Computed values

| Formula | Symmetry | System | Theory | Remark | Result |
|---|---|---|---|---|---|
| rutile TiO2 | P4_2/mnm | substitutional Ag impurity at the Ti site, overall spin moment 1 μB when the defect charge is 0, 0 μB when it is -1, metastable arrangement when it is 0 | HISS | the spin is unsure; depends on the cell's size; such values missed their lab check | vertical emission energy if radiative (electron capture at charge 0) 2.14 eV; vertical photoionization energy (electron release from charge -1) 3.99 eV |
| ZnInGaO4 | R3m | substitutional Nb impurity at the Ga site, ordered host, defect charge +2, defect density 1E20/cm³, carrier scattering of phonons omitted, direction-averaged | HSE06 (partly with r²SCAN force constants) + T-matrix and Boltzmann transport | the same calculation in r2SCAN missed its lab check on dopants that give free carriers; the defect's scattering is probably a little low; the real, disordered material conducts heat much less well | lattice thermal conductivity at 300 K (free paths limited by boundaries to 20 nm) 5.24 W/(m K); lattice thermal conductivity at 300 K (free paths limited by boundaries to 100 nm) 9.31 W/(m K); lattice thermal conductivity at 300 K (free paths limited by boundaries to 1000 nm) 15.9 W/(m K) |
| BH3* → BH2* + H* on Mo(110) precovered with 1.7 (CH3)3CN/nm² | - | slab cell with a surface area of 1.75 nm² | rev-vdW-DF2 | this method missed its lab check on clean surfaces' barriers | activation barrier from the adsorbed reactant 0.33 eV; reverse activation barrier from the separately adsorbed products 0.62 eV |
| reaction Ta((CH3)3CN)(N(CH3)2)3(NH2)* → Ta((CH3)3CN)(N(CH3)2)3(NH)* + H* on N-terminated ε-TaN(10-11) | - | - | harmonic transition-state theory on rev-vdW-DF2 | this method missed its lab check on barriers | log10 of the forward rate constant in s⁻¹ (200 °C) 6.7; log10 of the forward rate constant in s⁻¹ (300 °C) 7.8; log10 of the forward rate constant in s⁻¹ (400 °C) 8.6; log10 of the backward rate constant in s⁻¹ (300 °C, per site at unit coverages) -3.5 |
| reaction CH3F(g) + e⁻ → CH3⁺(g) + F⁻(g) + e⁻ | - | - | CCSD(T)//ωB97X-D3(BJ) | not checked against measurements | thermochemical threshold energy at 0 K 11.13 eV |
| dissociation of adsorbed CH2NH into CHNH* and H* on Si-terminated Mo5Si3(110) | - | - | harmonic transition-state theory on rev-vdW-DF2 | this method missed its lab check on barriers | log10 of the forward rate constant in s⁻¹ (200 °C) 2.4; log10 of the forward rate constant in s⁻¹ (300 °C) 4.3; log10 of the forward rate constant in s⁻¹ (400 °C) 5.7; log10 of the backward rate constant in s⁻¹ (300 °C, per site at unit coverages) 4.8; log10 of the reaction probability per collision from the gas (300 °C) 0.0 |
| reaction Al(C2H5)(Cp)* → Al(Cp)* + C2H5* on Al/Rh-terminated RhAl(110) | - | - | harmonic transition-state theory on r²SCAN+rVV10//rev-vdW-DF2 | the same calculation in rev-vdW-DF2 missed its lab check on barriers | log10 of the forward rate constant in s⁻¹ (200 °C) 0.6; log10 of the forward rate constant in s⁻¹ (300 °C) 2.9; log10 of the forward rate constant in s⁻¹ (400 °C) 4.6; log10 of the backward rate constant in s⁻¹ (300 °C, per site at unit coverages) 4.5 |
| Al3Sc | Pm-3m | freestanding 0.46-nm-diameter nanowire oriented along the [111] direction, modeled as a periodic Al5Sc2 cell of 7 atoms | RPBE on rescaled r²SCAN geometries | not checked against measurements; partly reconstructed from the ideal cut | excess energy over the bulk crystal (0 K, surplus atoms referred to Sc metal) 1.362 eV/atom; excess energy per nominal surface area (0 K, surplus atoms referred to Sc metal) 1.45 J/m² |
| amorphous SiO2 | - | one Xe atom, at one cell's lowest site, centred 3.63 Å from the nearest atom of the undisturbed glass, closest contact Xe to O 3.64 Å, at rest | r²SCAN+rVV10 | a learned potential made the glass | Bader charge of Xe 0.03 e; largest displacement of an atom of the glass 0.01 Å; strain energy of the glass 0.00 eV |
| In-Ga-Zn oxide (amorphous, 4:1:1 metal atomic ratio) | - | In atom (bonded to 6 O at 2.12 to 2.39 Å), pristine, quenched model 4 | LAK on r²SCAN geometries | such values missed their lab check, which had only other elements; a learned potential made the glass | quadrupole coupling C_Q of ¹¹⁵In 220 MHz |
| the gas-phase reaction Si(CH2SiMe3)Cl3 → SiCl3 + CH2SiMe3 | - | - | ωB97M-V//PBE0-D3(BJ) | - | bond dissociation enthalpy at 298 K 404.9 kJ/mol; Gibbs energy of reaction at 298 K and 1 bar 344 kJ/mol; Gibbs energy of reaction at 500 K and 1 bar 301 kJ/mol; Gibbs energy of reaction at 700 K and 1 bar 259 kJ/mol |
| (0001)-oriented β-Si3N4 with surface concentrations of 6.0 × 10¹⁴ NH2/cm² and 6.0 × 10¹⁴ NH/cm² | - | C atom (in C7H13HfN2; bonded to 3 H and N; one of 2 alike) of the adsorbed product of the step N-Hf(C5H5)(NMe2)2* + NH3 → N-Hf(C5H5)(NH2)(NMe2)* + HNMe2 (earlier: HfCp(NMe2)3 binds at N-H and loses NMe2 as HNMe2), surface coverage 0.67 nm⁻² | r²SCAN+rVV10 | the product may have lower forms | shortest bond length C-H 1.09 Å; longest bond length C-H 1.10 Å; bond length C-N 1.45 Å; height above the adsorbate-free surface's top heavy atom 3.3 Å |
| gas-phase reaction Al(iPr-amd)Cl2 → Al(iPr-amd)Cl + Cl | - | iPr-amd: N,N'-diisopropylacetamidinate | a collision-limit estimate on ωB97M(2)//PBE0-D3(BJ) with Lindemann falloff | not checked against measurements | log10 of an upper bound on the rate constant in s⁻¹ (300 °C, in 100 Pa of N2) -30.4 |
| HfZrO4 | Pc | pair made of a substitutional C impurity at the O site and a substitutional Al impurity at the Hf site, polar orthorhombic phase, Hf and Zr in alternate (001) planes, charge +3, on the O site with 2 Hf at 2.04 to 2.13 Å and 1 Zr at 2.17 Å, atom: Al with 4 O at 1.80 to 1.93 Å, 1 C at 1.96 Å, 1 Hf at 2.89 Å and 1 Zr at 2.91 Å, part of the defect | HSE06 ΔSCF on r²SCAN geometries | such values missed their lab check, which had only other elements | core-level Al 2p binding-energy shift (relative to Al on Hf's site at charge -1) -0.38 eV |
| gaseous TiCl3(acac)⁻ | - | doublet, anion of: (acetylacetonato)trichlorotitanium | ωB97X-D3(BJ) | - | Hirshfeld charge on the Ti atom 0.32 e; least positive Hirshfeld charge on one Cl atom -0.39 e; most positive Hirshfeld charge on one Cl atom -0.33 e; Hirshfeld charge on the acetylacetonato ligand -0.25 e; Hirshfeld spin population on the Ti atom 0.90; lowest Hirshfeld spin population on one Cl atom 0.00 |
| p(2×2) asymmetric-dimer reconstruction of clean Si(100) | - | N atom (in C2H6N; bonded to 2 C, and to Si of the surface) of reacted Ta(NMe2)5 (split into C6H18N3Ta (on Si) and 2 × C2H6N (on Si)), surface coverage 0.85 nm⁻² | PBEsol ΔSCF on r²SCAN+rVV10 geometries | not checked against measurements; other products may be lower | core-level N 1s binding-energy shift (relative to N bonded to 2 C and Ta in gaseous Ta(NMe2)5, the mean over its unlike such atoms) 0.46 eV |
| monoclinic HfO2(001) slab supported on non-crystalline SiO2 | - | O atom (bonded to 2 Si at 1.62 to 1.64 Å with an angle of 135°; 5.5 Å from the defect's centre; 3.7 Å into the amorphous SiO2 from the interface) at an O vacancy (charge -1; spin moment 1 μB; 0.5 Å into the monoclinic HfO2 from the interface) in a stack | hybrid DFT (HSE06) | one small model of the interface | intrinsic-atomic-orbital (IAO) charge of O (ground state) -0.91 e |
| Pca2₁ ZrO2 with Sc on 12.5% and Ta on 12.5% of the cation sites | - | stress-free, one Zr24Sc4Ta4O64 SQS, monodomain, 1 = long axis, 3 = polarization direction with fluorite as the nonpolar reference | DFT (LDA) | not checked against measurements | piezoelectric constant e33 -1.71 C/m²; piezoelectric constant e31 -1.47 C/m²; piezoelectric constant e32 -1.70 C/m²; piezoelectric constant e15 -0.25 C/m²; piezoelectric constant e24 0.75 C/m² |
| Rh vacancy on Rh-terminated Pnma Rh2Si(100) | - | bulk-terminated, minimum-surface-energy termination | DFT-PBEsol | the same calculation in r2SCAN missed its lab check on pure metals' adatoms; a lower path may exist; a lower form of the defect may exist | migration barrier (across [010]) 2.42 eV; activation energy of diffusion, formation plus migration (across [010], stoichiometric crystal at 300 °C) 2.66 eV |
| ZB GaAs | - | substitutional Cl impurity at the As site, most favourable atomic arrangement for each defect charge | hybrid DFT (HSE06) | - | change in formation energy at a hydrostatic volume change of -1.5% (charge 0) 10 meV; change in formation energy at a hydrostatic volume change of +1.5% (charge 0) -18 meV; change in formation energy at -2% biaxial strain in the (001) plane in the most favourable orientation (charge 0) -294 meV; change in formation energy at -1% strain under uniaxial stress along [110] in the most favourable orientation (charge 0) -124 meV; change in formation energy at +1% strain under uniaxial stress along [110] in the most favourable orientation (charge 0) -45 meV |
| Al adatom on a free-standing GaSe monolayer containing a single top-layer Se vacancy | - | - | RPBE on r²SCAN+rVV10 geometries | not checked against measurements; may not be converged; a trap on the path costs more to leave; from below, a trap on the path costs more to leave | barrier to pass through the sheet from where it lands (from above) 1.19 eV; barrier to pass through the sheet from where it lands (from below) 1.19 eV |
| AlN(0001) with 0.75 ML NH2 + 0.25 ML NH3 on the surface Al atoms | - | reaction N-H* + Ru(cymene)(chd) → N-Ru(cymene)(chd·H)* (Ru(cymene)(chd) = (1,3-cyclohexadiene)(p-cymene)ruthenium), at a gas pressure of 10 Pa, in a 1.00 nm² simulation cell | transition-state theory on r²SCAN+rVV10 | this method missed its lab check on sticking probabilities; a higher saddle may lie on the way; a lower path may exist; crowded by its periodic images; the polar slab has an unscreened field | Arrhenius activation energy of the reaction from the adsorbed state (250 °C) 2.11 eV; log10 of the prefactor of the reaction from the adsorbed state in s⁻¹ (250 °C) 11.9; log10 of the rate constant of the reaction from the adsorbed state in s⁻¹ (250 °C) -8.4; log10 of the forward rate per site in s⁻¹, ignoring the reverse reaction (250 °C) -14.7 |
| N at the Rh(111)/TiN(001) coincidence interface | - | most stable interstitial site, one solute atom per 1.00 nm², matched at 16:11 surface cells, rotated by 4.3°, TiN strained by 2.4% and -0.8% | DFT (r2SCAN) | not checked against measurements; an idealized interface, with no sites tried inside the TiN | segregation energy from an interstitial site in bulk Rh (negative if bound) -0.94 eV |
| Ru | P63/mmc | Pb on Ru's site at the I1 stacking fault on (0001) | DFT (r2SCAN) | - | Bader charge of Pb (on the site nearest the fault plane) 0.31 e; distance from Pb to its nearest atom (on the site nearest the fault plane) 2.758 Å; Bader charge of Pb (far from the fault) 0.34 e; distance from Pb to its nearest atom (far from the fault) 2.736 Å; relaxation volume (far from the fault) 8.3 Å³ |
| gas-phase dissociation MoCpH(CO)3⁺ → MoCpH(CO)2 + CO⁺ | - | - | ωB97M-V//ωB97X-D3(BJ) | not checked against measurements; a ground state's spin is unsure | dissociation energy at 0 K 8.84 eV |
| palladium incorporated at one Si lattice site 4.4 Å beneath the Si-terminated (111) surface of TiSi2 (C54) | - | lattice constants ordered a < b < c | RPBE on rescaled rev-vdW-DF2 geometries | the same calculation in rev-vdW-DF2 missed its lab check on pure metals; the clean surface is partly reconstructed | substitution energy (Pd taken from solid Pd, Si returned to solid Si) 0.64 eV |
| MgCl2(10-14) slab | - | reaction Mg(py)2* + 2 Cl* → Mg vacancy + MgCl2(py)2(g) (py = pyridine) at a top Mg atom (originally bonded to 5 Cl), 1.56 nm² slab cell | HSE06-D3(BJ)//r²SCAN+rVV10 | not checked against measurements; a state may be metastable | desorption energy of the etch product 2.30 eV |
| In-Ga-Zn oxide (amorphous, 2:1:3 metal atomic ratio) | - | O atom (bonded to 2 In, 1 Ga and 1 Zn at 1.97 to 2.28 Å), pristine, quenched model 1 | DFT (r2SCAN) | such values missed their lab check; a learned potential made the glass | quadrupole coupling C_Q of ¹⁷O -2.70 MHz; field-gradient asymmetry η 0.76 |
| the reaction Ti(C6H6)2(g) + 3 Al(CH3)3(g) → Al3Ti(s) + 7/2 C6H6(g) + 9 H2(g) | - | - | ωB97M-V with measured sublimation enthalpies and rev-vdW-DF2's formation energy of the solid | this method missed its lab check | reaction enthalpy at 298 K 1.34 eV |
| the gas-phase reaction Ge(OMe)2 → GeH(OMe) + HCHO | - | - | PBE0-D3(BJ) | not checked against measurements | reaction enthalpy at 298 K 198.5 kJ/mol; reaction entropy at 298 K and 1 bar 147 J/(mol K) |
| the gas-phase reaction Mo(iPrCp)2H2 + H2 → Mo(iPrCp)H3 + iPrCpH | - | - | ωB97M(2)//PBE0-D3(BJ) | not checked against measurements; far from the other functionals; a ground state's spin is unsure | reaction enthalpy at 298 K 372.6 kJ/mol |
| LiNbO3 | R3c | structure type LiNbO3, shear plane (11-20), shear direction [1-100], other σ_ij = 0 | DFT (r2SCAN) | - | shear modulus (at small strain) 71 GPa |